Computed values

| compound | symmetry | system | method | result | experimental value |
|---|---|---|---|---|---|
| Y2Fe2O5F2 | I41/amd | - | r2SCAN | volumetric mass density 5.17 g/cm³; formation energy with respect to competing phases 177 meV atom⁻¹; cohesive energy (E_coh) 5.94 eV atom⁻¹ | - |
| Ge3Sb4 | R-3m | - | r²SCAN+rVV10 | volumetric mass density 5.98 g/cm³; formation energy with respect to competing phases 38 meV atom⁻¹; cohesive energy (E_coh) 3.30 eV atom⁻¹; DOS at EF 0.13 per eV per atom | - |
| thorium monocarbide | P63/mmc | - | r2SCAN | volumetric mass density 10.86 g/cm³; formation energy with respect to competing phases 74 meV atom⁻¹; cohesive energy (E_coh) 7.11 eV atom⁻¹; DOS at EF 0.47 per eV per atom | ThC (Fm-3m): cohesive energy = 1435 kJ/mol (heats of formation); ThC (fcc, Fm-3m): density = 10.65 g/cm³ |
| titanium nitride fluoride | P21/c | no spin | r2SCAN | volumetric mass density 3.93 g/cm³; cohesive energy (E_coh) 5.92 eV atom⁻¹ | - |
| LaTiSbS6 | Cmc21 | no spin | r²SCAN+rVV10 | volumetric mass density 4.16 g/cm³; cohesive energy (E_coh) 4.60 eV atom⁻¹ | - |
| In3N | P63/mcm | - | r2SCAN | volumetric mass density 7.20 g/cm³; formation energy with respect to competing phases 270 meV atom⁻¹; cohesive energy (E_coh) 2.78 eV atom⁻¹; DOS at EF 0.19 per eV per atom | - |
| Nb2Cr4C3 | Pnma | no spin | r2SCAN | volumetric mass density 7.23 g/cm³; cohesive energy (E_coh) 5.67 eV atom⁻¹; DOS at EF 0.675 per eV per atom | - |
| Cu3IrO5 | P-1 | - | r2SCAN | volumetric mass density 7.99 g/cm³; formation energy with respect to competing phases 81 meV atom⁻¹; cohesive energy (E_coh) 4.42 eV atom⁻¹; DOS at EF 0.20 per eV per atom | - |
| Er2Al3N5 | Cmc21 | - | r2SCAN | volumetric mass density 6.36 g/cm³; formation energy with respect to competing phases 147 meV atom⁻¹ | - |
| Sc3ZrO | Cm | - | r2SCAN | volumetric mass density 4.19 g/cm³; formation energy with respect to competing phases 34 meV atom⁻¹; cohesive energy (E_coh) 5.38 eV atom⁻¹; DOS at EF 0.59 per eV per atom | - |
| Cu3MnGa2Rh2O9 | P-6m2 | - | r²SCAN+U | volumetric mass density 6.38 g/cm³; formation energy with respect to competing phases 65 meV atom⁻¹ | - |
| K2CoO3 | Cmce | - | r2SCAN | volumetric mass density 3.03 g/cm³; formation energy with respect to competing phases -26 meV atom⁻¹; cohesive energy (E_coh) 3.99 eV atom⁻¹ | - |
| BaCoN | Cmcm | - | r2SCAN | volumetric mass density 5.66 g/cm³; cohesive energy (E_coh) 4.38 eV atom⁻¹; DOS at EF 0.039 per eV per atom | - |
| molybdenum monoxide | P-4m2 | - | r²SCAN+U | volumetric mass density 7.30 g/cm³; formation energy with respect to competing phases 426 meV atom⁻¹; DOS at EF 0.27 per eV per atom | - |
| LaPtNbO6 | F-43m | - | r2SCAN | volumetric mass density 7.23 g/cm³; formation energy with respect to competing phases 184 meV atom⁻¹; cohesive energy (E_coh) 5.98 eV atom⁻¹ | - |
| FeSc2GaO6 | Ibca | - | r²SCAN+U | volumetric mass density 4.68 g/cm³ | - |